DFT results

Compound	Space group	Functional	Result
Na2BeO2	Ibam	the study of doping limits (r2SCAN, against HSE06's band edges)	p-type doping limit relative to the valence band maximum 0.22 eV; n-type doping limit below the conduction band minimum 1.57 eV
cubic indium germanate	-	the study of doping limits (r2SCAN, against HSE06's band edges)	p-type doping limit relative to the valence band maximum 1.53 eV; n-type doping limit below the conduction band minimum -0.88 eV
beta-digallium triselenide	Cc	the study of doping limits (r2SCAN+rVV10, against HSE06's band edges)	p-type doping limit relative to the valence band maximum -0.08 eV; n-type doping limit below the conduction band minimum 0.08 eV; doping limit (lesser of n-type and p-type) -0.08 eV
ordered AgIn0.5Ga0.5O2	P-3m1	the study of doping limits (r2SCAN, against HSE06's band edges)	p-type doping limit relative to the valence band maximum -0.58 eV; n-type doping limit below the conduction band minimum -0.29 eV
enargite-type copper thiophosphate	-	the study of doping limits (r2SCAN, against HSE06's band edges)	p-type doping limit relative to the valence band maximum -1.17 eV; n-type doping limit below the conduction band minimum 1.11 eV
Hf4AsN4Te	P-1	the study of doping limits (r2SCAN, against HSE06's band edges)	p-type doping limit relative to the valence band maximum 0.29 eV
CuGePS	Pca21	the study of doping limits (r2SCAN, against HSE06's band edges)	p-type doping limit relative to the valence band maximum -0.52 eV; n-type doping limit below the conduction band minimum 0.15 eV
ZnIn2GeN4	P-4	the study of doping limits (r2SCAN, against HSE06's band edges)	p-type doping limit relative to the valence band maximum 1.30 eV; n-type doping limit below the conduction band minimum -1.58 eV
NaCuNb2S4	P3m1	the study of doping limits (r2SCAN, against HSE06's band edges)	p-type doping limit relative to the valence band maximum -0.11 eV; n-type doping limit below the conduction band minimum 1.36 eV
ordered Ba0.5Ca0.5Te	R-3m	the study of doping limits (r2SCAN+rVV10, against HSE06's band edges)	p-type doping limit relative to the valence band maximum -0.52 eV; n-type doping limit below the conduction band minimum -1.27 eV
LiCu4Mg10In5Te20	I-4	the study of doping limits (r2SCAN+rVV10, against HSE06's band edges)	p-type doping limit relative to the valence band maximum 0.59 eV; n-type doping limit below the conduction band minimum 0.64 eV; doping limit (lesser of n-type and p-type) 0.59 eV
CaY3MgInSe8	Pmn21	the study of doping limits (r2SCAN+rVV10, against HSE06's band edges)	p-type doping limit relative to the valence band maximum 1.19 eV; n-type doping limit below the conduction band minimum 1.01 eV; doping limit (lesser of n-type and p-type) 1.01 eV
ScAl3C3	P63/mmc	the study of doping limits (r2SCAN, against HSE06's band edges)	p-type doping limit relative to the valence band maximum -0.24 eV; n-type doping limit below the conduction band minimum -0.94 eV
ordered MoTe1.5Se0.5	P21/m	the study of doping limits (r2SCAN+rVV10, against HSE06's band edges)	p-type doping limit relative to the valence band maximum -1.12 eV; n-type doping limit below the conduction band minimum -0.92 eV
cubic perovskite strontium germanate	-	the study of doping limits (r2SCAN, against HSE06's band edges)	p-type doping limit relative to the valence band maximum 0.95 eV; n-type doping limit below the conduction band minimum -1.67 eV
InGa3S6	Pc	the study of doping limits (r2SCAN+rVV10, against HSE06's band edges)	p-type doping limit relative to the valence band maximum 0.31 eV